Computed values

When SnCr<sub>2</sub>TeO<sub>8</sub> [Cmmm] is calculated with r²SCAN+U, the size of the spin moment per chromium atom with spin-orbit interaction included is 2.42 μB.
We ran r2SCAN on Rh<sub>3</sub>Mg<sub>2</sub>Sc [P-3m1] and found that its real part of the dielectric constant at a wavelength of 633 nm is -3.8 and its ε<sub>2</sub> at 633 nm is 16.
We ran r2SCAN on PtCo<sub>2</sub>CaSi<sub>2</sub> [Imma] and found that its unscreened Drude plasma frequency ħω_p is 2.70 eV, its smallest principal value of unscreened ħω_p is 2.09 eV, its position of the lowest plasmon resonance is 18.56 eV, its LSPR quality factor −ε′/ε″ (λ = 633 nm) is 0.04, its solar absorptivity of the opaque material is 47 % and its visible transmittance T<sub>vis</sub> at a film thickness of 10 nm is 28 %.
We ran r2SCAN on Pt<sub>5</sub>IrZr<sub>2</sub> [Pbam] and found that its plasma frequency ω<sub>p</sub> is 3.31 eV, its root mean square (RMS) electron velocity on the Fermi surface is 4.00 ×10⁵ m/s, its ρλ is 21.6 ×10⁻¹⁶ Ω m², its minimum plasma energy ħω_p is 3.09 eV, its maximum plasma energy ħω_p is 3.60 eV and its ρλ along the most favorable axis is 17.6 ×10⁻¹⁶ Ω m².
When Ga<sub>8</sub>Ir<sub>3</sub>Er<sub>3</sub> [Immm] is calculated with r2SCAN, the Er 5d partial density of states at the Fermi level per eV per Er atom is 0.53, the Ir 5d partial density of states at the Fermi level per eV per Ir atom is 0.48, the Ga 4s partial density of states at the Fermi level per eV per Ga atom is 0.030 and the Ga 4p partial density of states at the Fermi level per eV per Ga atom is 0.29.
When AuCaP [P6<sub>3</sub>/mmc] is calculated with r2SCAN, the elastic stiffness constant C<sub>11</sub> is 176 GPa, the elastic stiffness constant C<sub>12</sub> is 87.5 GPa, the elastic stiffness constant C<sub>13</sub> is 32.3 GPa, the elastic stiffness constant C<sub>33</sub> is 97.9 GPa and the elastic stiffness constant C<sub>44</sub> is 30.4 GPa.
We ran r2SCAN on Ti<sub>2</sub>MnLi<sub>2</sub>S<sub>6</sub> [C2/m] and found that its net spin moment is 0.5 Bohr magnetons per atom.
We ran r2SCAN on BaAg2P4 [Fddd] and found that its real part of the dielectric constant at a wavelength of 633 nm is 12 and its ε<sub>2</sub> at 633 nm is 5.8.
When YKHP<sub>3</sub>O<sub>10</sub> [P-1] is calculated with r2SCAN, the elastic stiffness constant C<sub>44</sub> is 24.5 GPa, the elastic stiffness constant C<sub>55</sub> is 27.2 GPa, the elastic stiffness constant C<sub>66</sub> is 35.2 GPa, the elastic stiffness constant C<sub>14</sub> is 6.8 GPa, the elastic stiffness constant C<sub>15</sub> is -4.6 GPa and the elastic stiffness constant C<sub>16</sub> is -6.1 GPa.
We ran r²SCAN+rVV10 shifted to the HSE06 gap on C7H10ClN [Pca21] and found that its zero-frequency electronic refractive index is 1.74, its electronic contribution to the dielectric constant is 3.02, its refractive index at 589 nm is 1.77, its birefringence Δn at long wavelengths is 0.149, its optical birefringence at 589 nm is 0.166 and its V-number is 29.
We ran r2SCAN on SnAg<sub>3</sub>Sr<sub>2</sub> [Cm] and found that its elastic stiffness constant C<sub>44</sub> is 16.9 GPa, its elastic stiffness constant C<sub>55</sub> is 17.7 GPa, its elastic stiffness constant C<sub>66</sub> is 18.5 GPa, its elastic stiffness constant C<sub>15</sub> is 6.1 GPa, its elastic stiffness constant C<sub>25</sub> is 9.1 GPa and its elastic stiffness constant C<sub>35</sub> is -1.8 GPa.
We ran r2SCAN on TiRuAs [Pnma] and found that its imaginary part of the dielectric constant due to interband transitions at 3 eV is 17 and its imaginary part of the dielectric constant due to interband transitions at 5 eV is 9.2.